First-principles data

MnBr3 in P31 | r2SCAN+rVV10 | m*_DOS,e: 3.74 m0 | effective electron mass mn* in the direction of lowest mass: 2.14 m0 | electron effective mass in the heaviest direction: 5.90 m0 | vertical energy gap from the conduction band edge to the next band up: 0.33 eV | density of states effective mass of holes mdh: 0.84 m0 | smallest principal effective mass of holes: 1.22 m0
AlAsS4 in I-4 | r²SCAN | m*_DOS,e: 0.66 m0 | lowest eigenvalue of the electron effective-mass tensor at the r2SCAN level: 0.54 m0 | electron effective mass in the heaviest direction: 0.78 m0 | vertical energy gap from the conduction band edge to the next band up: 1.93 eV | density of states effective mass of holes mdh: 5.13 m0 | smallest principal effective mass of holes: 1.60 m0
Zn2GeSiAs4 in P2221 | r2SCAN+rVV10 | m*_DOS,e: 0.35 m0 | effective electron mass mn* in the direction of lowest mass: 0.19 m0 | electron effective mass in the heaviest direction: 0.21 m0 | vertical energy gap from the conduction band edge to the next band up: 0.03 eV | density of states effective mass of holes mdh: 0.41 m0 | smallest principal effective mass of holes: 0.28 m0
α-quartz SiO2 in P3221 | r²SCAN | m*_DOS,e: 0.50 m0 | effective electron mass mn* in the direction of lowest mass: 0.50 m0 | electron effective mass in the heaviest direction: 0.51 m0 | vertical energy gap from the conduction band edge to the next band up: 3.49 eV | density of states effective mass of holes mdh: 11.70 m0 | smallest principal effective mass of holes: 2.43 m0 [observed: SiO2 (amorphous): electron mass = 0.5 m_e (film, tunnelling effective mass, thermally grown thin oxide, Fowler-Nordheim tunnelling)]
rhombohedral bismuth(III) telluride in R-3m | r²SCAN | m*_DOS,e: 0.19 m0 | lowest eigenvalue of the electron effective-mass tensor at the r2SCAN level: 0.13 m0 | r2SCAN electron effective mass along the heaviest direction: 0.54 m0 | vertical energy gap from the conduction band edge to the next band up: 0.29 eV | density of states effective mass of holes mdh: 0.20 m0 | smallest principal effective mass of holes: 0.13 m0 [observed: electron mass = 0.58 m_e (tetradymite, density-of-states), hole mass = 0.21 m_e (300 K)]
cubic Mg2RuH6 in Fm-3m | r²SCAN | m*_DOS,e: 2.36 m0 | effective electron mass mn* in the direction of lowest mass: 0.69 m0 | electron effective mass in the heaviest direction: 0.69 m0 | vertical energy gap from the conduction band edge to the next band up: 2.45 eV | density of states effective mass of holes mdh: 37.38 m0 | smallest principal effective mass of holes: 8.69 m0
tetragonal BaHfN2 in P4/nmm | r²SCAN | m*_DOS,e: 1.00 m0 | effective electron mass mn* in the direction of lowest mass: 0.22 m0 | vertical energy gap from the conduction band edge to the next band up: 0.14 eV | density of states effective mass of holes mdh: 2.96 m0 | smallest principal effective mass of holes: 0.61 m0 | effective hole mass mh* along the direction of largest mass: 3.61 m0
monoclinic ThHfTe4I4 in C2 | r2SCAN+rVV10 | m*_DOS,e: 1.25 m0 | effective electron mass mn* in the direction of lowest mass: 0.18 m0 | electron effective mass in the heaviest direction: 2.52 m0 | vertical energy gap from the conduction band edge to the next band up: 0.61 eV | density of states effective mass of holes mdh: 4.13 m0 | smallest principal effective mass of holes: 0.70 m0